First-principles data

| Formula | Symmetry | Case | Theory | Remark | Result |
|---|---|---|---|---|---|
| gas-phase diatomic GeN dissociating to Ge + N | - | parent molecule: germanium mononitride | r²SCAN-D4//ωB97X-D3(BJ) | not checked against measurements; an atom's spin-orbit lowering may be too small | bond dissociation energy at 0 K 3.50 eV |
| the aqueous cleavage of the B-F bond of [B(OH)F2-F]⁻ by water (helped by HF) | - | 3 further explicit waters, etchant at 1 mol/L, dissociative path | r²SCAN-D4/SMD//B3LYP-D4 | this method missed its lab check; rough, as its top isn't a saddle | Δ‡G at 25 °C (greatest increase from the reactants or any preceding local minimum) 76.3 kJ/mol; log10(k_Eyring/s⁻¹) per bond at 25 °C with 1 mol/L etchant -0.6 |
| polar orthorhombic (Pca21) HfO2 with Yb on 6.25% of the cation sites and compensating vacancies on 1.56% of the O sites | - | stress-free, one quasi-random Hf30Yb2O63 cell, single domain, axis 1 the long one and 3 along the polarization as counted from fluorite | LDA | not checked against measurements | piezoelectric coefficient e33 -1.36 C m⁻²; piezoelectric coefficient e31 -1.02 C m⁻²; piezoelectric coefficient e32 -1.28 C m⁻²; piezoelectric coefficient e15 -0.11 C m⁻²; piezoelectric coefficient e24 0.68 C m⁻² |
| a-Ta2O5 with a surface OH coverage of 4.7 per nm² | - | full inhibitor layer of trimethoxy(propyl)silane (bound by Si(nPr)(OMe)3 + H* → SiC5H13O2* + CH4O), 1.27 nm² periodic slab, molecular surface concentration 1.6 nm⁻² | optB88-vdW//r²SCAN+rVV10 | r2SCAN+rVV10 missed its lab check on layers' densities and losses; one patch of a glass that a learned potential made; the slab has a lower form | average ΔE of reaction per molecule -1.30 eV; re-adsorption reaction energy of the least strongly bound molecule -1.16 eV |
| the gas-phase dissociation Nb(NtBu)H⁻ → Nb(NtBu)⁻ + H | - | - | ωB97M-V//ωB97X-D3(BJ) | not checked against measurements; a ground state's spin is unsure | dissociation energy D_0 2.77 eV |
| Ru(10-15) with adsorbed cyclo-CH2CH2CH2CH2CH2CH2 | - | - | rev-vdW-DF2 | this method missed its lab check | ΔE_ads (negative for stable adsorption) -0.83 eV; ΔEf [CH4(g)/H2(g) reference] 2.99 eV |
| gaseous TeI3 | - | name: tellurium triiodide | ωB97X-D3(BJ) | - | net Hirshfeld charge on the Te atom 0.28 e; min. signed Hirshfeld charge on one I atom -0.14 e; maximum I partial atomic charge (Hirshfeld) 0.00 e; Hirshfeld spin population on the Te atom 0.40; lowest Hirshfeld spin population on a single I atom 0.03; max. Hirshfeld spin on any one I atom 0.28 |
| β-Si3N4 | P63/m, hexagonal | interstitial titanium atom (Ti_i), charge 0, spin 1, about Ci symmetry, nucleus: Si with 4 N at 1.74 to 1.76 Å, 2.71 Å from the atom with the most spin, mean of 2 alike | HSE | this charge is never the stable one; the isotropic part lacks core polarization | Fermi-contact hyperfine coupling a for silicon-29 11.4 MHz; anisotropic ²⁹Si hyperfine constant b (A∥ = a + 2b) 1.10 MHz |
| amorphous oxide of In and Ga in the atomic ratio 1:1 | - | In atom (neighbours O at 2.04, 2.05 and 2.11 Å; nearest metal Ga at 3.02 Å; 1.97 Å from the defect) at an O vacancy holding one H (charge 0; as H on metal; the missing O was bonded to 3 Ga; nearest metals Ga at 1.8 Å, In at 2.0 Å, Ga at 2.7 Å, Ga at 3.3 Å and Ga at 3.4 Å) | r²SCAN | a learned potential made the glass; this form is never the stable one in HSE06 | atomic s spin population ρs in the PAW sphere 0.026 electrons; p-projected spin density integrated over the atomic PAW sphere 0.057 electrons; d-orbital spin population in the atom's PAW sphere 0.016 electrons |
| w-GaN with 41.7% Sc on the cation sublattice, ordered as complete columns parallel to c | - | fully relaxed Ga28Sc20N48 supercell | GGA-PBEsol | not checked against measurements | thickness-mode electromechanical coupling coefficient kt² 12.7 % |
| gas-phase reaction HfCl4 + Si(CH3)(OSiH3)3 → Hf(CH3)Cl3 + SiCl(OSiH3)3 | - | second reactant: a molecular model of a methyl; surface modeled: a low-k organosilicate | CCSD(T)//ωB97X-D3(BJ) | not checked against measurements | enthalpy of reaction at 298 K 93.7 kJ/mol |
| Si27C18O45H54 supercell representing low-k OSG (SiCOH) with 2 terminal methyls per 3 Si | - | one NH3 molecule | r²SCAN on r²SCAN+rVV10 geometries | not checked against measurements; the glass is a bond-switching model | solution energy E_sol at the lowest-energy site (gas-phase reference, negative = bound, median over 5 simulation cells) -0.21 eV |
| H-transfer step from adsorbed CH3C(N)NC(CH2)O to the Cu(111) surface, CH3C(N)NC(CH2)O* → CH3C(N)NC(CH)O* + H* | - | - | RPBE//rev-vdW-DF2 | not checked against measurements | ΔE_rxn (species adsorbed separately) 0.83 eV |
| a-HfO2 with a surface OH coverage of 6.7 per nm² | - | reaction O-H* + Hf(MeCp)2Me2 → O-Hf(MeCp)Me2* + MeCpH (Hf(MeCp)2Me2 = dimethylbis(methylcyclopentadienyl)hafnium) at a full inhibitor layer of aniline (bound by aniline + OH* → C6H6N* + H2O; 4.2 per nm²), 10 Pa gas pressure, 1.19 nm² cell | transition-state theory on r²SCAN+rVV10 | not checked against measurements; crowded by its periodic images; from a constrained structure, not a true saddle; one patch of a glass that a learned potential made; the final products' energy is unknown; with estimated vibrations | log10 of the site-normalised net rate (s⁻¹) at 150 °C, parallel reactions not considered -72.9; log10 of the site-normalised net rate (s⁻¹) at 250 °C, parallel reactions not considered -59.4; log10 of the site-normalised net rate (s⁻¹) at 350 °C, parallel reactions not considered -50.3 |
| gas-phase dissociation HfCp2(OMe)⁻ → HfCp(OMe)⁻ + Cp | - | - | ωB97M-V//ωB97X-D3(BJ) | not checked against measurements; more diffuse functions might bind the anion more; the ion is at best metastable | dissociation energy D_0 4.07 eV |
| sodium–yttrium neutral-atom pair in isolation | - | lowest-lying state found, measured from the free-atom dissociation limit | scalar-relativistic ωB97M-V | not checked against measurements | interaction energy ΔE_int at 0.2 Å 8176.0 eV; interaction energy ΔE_int at 0.25 Å 5110.6 eV; interaction energy ΔE_int at 0.3 Å 3337.9 eV; interaction energy ΔE_int at 0.35 Å 2276.6 eV; interaction energy ΔE_int at 0.4 Å 1618.5 eV; interaction energy ΔE_int at 0.45 Å 1191.8 eV |